Calculations on GaCo2BiO5 (P2_1/c) with r2SCAN+U+rVV10 yield a largest site-resolved magnetic moment of 2.49 μB, a saturation magnetic polarisation Js of 0.00 T and an energy change from FM to the most stable non-FM ordering of -28 meV per magnetic atom.
With r2SCAN+rVV10, we obtain for In2HgTe3I2 (C2) a bulk modulus B0 of 19 GPa.
Calculations on Zr2WSe7 (P21/m) with r2SCAN+rVV10 yield a mass per unit volume of 6.89 g/cm3, a decomposition energy ΔEd (compound minus competing phases) of 59 meV atom⁻¹, a cohesive energy Ec of 5.02 eV per atom and a Fermi-level density of states of 0.12 per eV per atom.
Calculations on NbSnCaN3 (Cc) (without spin polarization) with r²SCAN yield a formation energy from the elements of -0.8 eV per atom.
With r²SCAN, we obtain for the (110) surface of KNbF6 (Fm-3m) a γ_surf of 0.1 J m-2.
With HSE, we obtain for VIn2Li5S8 (P-42m) a calculated energy gap of 2.6 eV.
With r2SCAN+D4, we obtain for Ge2Sb4Te3 (P-3m1) a mass per unit volume of 5.96 g/cm3, a decomposition energy ΔEd (compound minus competing phases) of 51 meV atom⁻¹ and a Fermi-level density of states of 0.03 per eV per atom.
With the learned potential PET-MAD, at its own relaxed structure and not DFT's, we obtain for La2TeO6 (lanthanum orthotellurate) (P2_12_12_1) an equilibrium volume predicted by a machine-learned interatomic potential of 15.31 A^3/atom, a ML-potential energy of formation for structures optimised with the same potential of -2.698 eV per atom and an energy relative to competing phases from a machine-learning potential at its own optimized geometries of 28 meV atom⁻¹.
With r²SCAN, we obtain for Sc3SrAs3 (P4/mmm) (remark: the magnetic order is undecided) a net spin moment of 0.0 μB/atom.
With r²SCAN, we obtain for InNi2V2 (P4/mbm) a largest site-resolved magnetic moment of 1.32 μB, a saturation magnetic polarisation Js of 0.00 T, an absolute spin polarisation at the Fermi level of 0.00 % and an energy change from FM to the most stable non-FM ordering of -52 meV per magnetic atom.
Calculations on Zn3In (P-3) (no spin) with r²SCAN yield a formation energy from the elements of 0.0 eV per atom.
With r2SCAN+rVV10, we obtain for TaIrRuSe6 (C2/m) a formation energy from the elements of -0.6 eV per atom.
With r2SCAN+U, we obtain for Mn3Li8Ge4O15 (Cm) a formation energy from the elements of -2.1 eV per atom.
Calculations on FeF3 (Pm-3m) with r2SCAN+U yield a formation energy from the elements of -2.6 eV per atom. When FeF3 (D0_12, R-3c) is measured, the formation enthalpy is -1041.8 kJ/mol (298 K).
With HSE, we obtain for LaTi6O12 (C2/m) a mass per unit volume of 4.68 g/cm3 and a decomposition energy ΔEd (compound minus competing phases) of 71 meV atom⁻¹.
Calculations on Nb5Mg3Ca (P4/nmm) with r²SCAN yield a cell volume per atom of 21 A^3/atom.